Simulation summary

With GGA-PBEsol, we obtain for cadmium bromide (CdBr3) [C2, no. 5] a lattice constant a of 12.23 Å, a lattice constant b of 6.219 Å, a lattice constant c of 9.140 Å, a density of 4.053 g/cm³, a mean distance to the nearest neighbour of 2.577 Å and a β of the conventional cell of 123.9 °. Calculations on Ga4PAsSb2 [R3m] (at 1.5 GPa) with GGA-PBEsol yield a density of states within about 0.2 eV of the Fermi level of 0.034 states/eV per atom. With r²SCAN, we obtain for magnesium mercury oxide (MgHg3O4) [Cmmm, no. 65] a density of 10.64 g/cm³, a mean distance to the nearest neighbour of 2.223 Å, a lattice constant a of 6.463 Å, a lattice constant b of 10.18 Å, a lattice constant c of 3.275 Å and a mean distance from the Hg site to its 6 nearest neighbours of 2.468 Å. Calculations on As1 Fr1 Na2 S4 [I-42m, no. 121] (+2.25% isotropic strain within the (100) plane) with GGA-PBEsol yield an energy relative to the unstrained cell of 3.106 meV/atom and a mean in-plane stress, positive in tension of 0.751 GPa. With HSE03+SOC, we obtain for BaZnGa2Al [I-4m2] (+1% uniaxial strain along [001]) a computed band gap of 0.00 eV. With r²SCAN, we obtain for cobalt hafnium silicide (Co2HfSi2) [Fmmm, no. 69] a density of states within about 0.4 eV of the Fermi level of 0.476 states/eV per atom. With EV93, we obtain for Ge4 S1 Se1 Te2 [R3m, no. 160] (-1% isotropic strain within the (0001) plane) a computed smallest direct gap of 0.812 eV. Calculations on As4Se3 (tetraarsenic triselenide) [R-3m, no. 166] with vdW-DF3-opt1 yield an energy of formation of -0.09 eV per atom. Calculations on the Ag-Al compound AgAl7 [P4/mmm, no. 123] with BEEF-vdW yield a volume of 16.6 Å³ per atom. With r²SCAN, we obtain for gamma-titanium aluminide a density of states within about 0.2 eV of the Fermi level of 0.806 states/eV per atom, a mean Fermi velocity of 4.043 10⁵ m/s, a Drude plasma energy (mean over directions) of 4.988 eV, a Drude plasma energy (in the basal plane) of 5.183 eV, a Drude plasma energy (along c) of 4.573 eV and a resistivity times mean free path, ρλ (mean over directions) of 9.148 10⁻¹⁶ Ω m². With r²SCAN, we obtain for the Ta-Nb compound TaNb [Cmmm, no. 65] a density of states within about 0.2 eV of the Fermi level of 1.361 states/eV per atom, a mean Fermi velocity of 5.506 10⁵ m/s, a shear modulus (Hill average) of 49.17 GPa, a Young's modulus (Hill average) of 135.7 GPa, a Poisson's ratio (Hill average) of 0.380 and a longitudinal speed of sound in a polycrystal of 4.493 km/s. With GLLB-SC, we obtain for scandium indium gallium nitride (Sc2InGaN4) [Amm2, no. 38] (ε_[100] = -2.4%, uniaxial) a computed smallest direct gap of 3.178 eV. Calculations on the Nb-Au compound NbAu4 [I4/m, no. 87] with PET-OMat-S (machine-learned potential) yield a bulk modulus of 148 GPa. Calculations on Ta2SiGe [P2/m] with GGA-PBEsol yield a volume of 15.9 Å³ per atom. With SOGGA11, we obtain for gold aluminum fluoride (AuAlF6) [R-3, no. 148] an energy of formation of -1.87 eV per atom. With HSE, we obtain for In6PN4Sb [P3m1] (remark: doubtful: it includes the strain energy of another functional's geometry) an energy of formation of 0.12 eV per atom. With GGA-PBEsol, we obtain for the Ti-W-Ru compound Ti3WRu2 [P4/mmm, no. 123] a resistivity times mean free path, ρλ (in the basal plane) of 7.783 10⁻¹⁶ Ω m², a resistivity times mean free path, ρλ (along c) of 12.24 10⁻¹⁶ Ω m², a Poisson's ratio (Hill average) of 0.309, a longitudinal speed of sound in a polycrystal of 5.947 km/s, a transverse speed of sound in a polycrystal of 3.129 km/s and an elastic Debye temperature of 426.2 K. With r²SCAN, we obtain for Ag2CdPbS2Se2 [Fmm2] (remark: without LO-TO splitting) a top optical phonon of 267 cm⁻¹. Calculations on Mg3Mn2FePt6 [Cmmm] with MACE-MPA-0 (machine-learned potential) (remark: not the ground state) yield a shear modulus (Hill average) of 56.89 GPa, a Young's modulus (Hill average) of 150.8 GPa, a highest zone-centre vibration of the computed cell of 307.1 cm⁻¹, an energy of mixing from MgFePt2 and MgMnPt2 in the P4/mmm structure of 7.545 meV/atom, a Poisson's ratio (Hill average) of 0.325 and a longitudinal speed of sound in a polycrystal of 4.144 km/s. Calculations on Hg3 S1 Te2 [Imm2, no. 44] with r²SCAN (remark: without LO-TO splitting) yield a top optical phonon of 239 cm⁻¹. With DD-r²SCANH, we obtain for magnesium cadmium zinc oxide (MgCdZnO3) [P3m1, no. 156] (ε_[1-100] = -1.5%, uniaxial) a computed band gap of 2.28 eV. With PBEsol+DMFT, we obtain for Ni4 S3 Te1 [Pm, no. 6] (ε_[100] = +0.75%, uniaxial) a largest lasting moment of a d shell in the paramagnet of 0.121 μB, a largest instantaneous moment of a d shell of 1.087 μB and a mass enhancement of the quasiparticles of 1.331. With rVV10+U, we obtain for RbCrS2 [R3m] (-2% biaxial strain in the (10-10) plane) a net moment of 0.75 μB per atom. Calculations on B2 Ga1 P2 Sb1 [P3m1, no. 156] with GGA-PBEsol (remark: doubtful: the gap is so narrow that the bands may be inverted) yield a hole mass (harmonic mean over directions) of 0.233 m_e.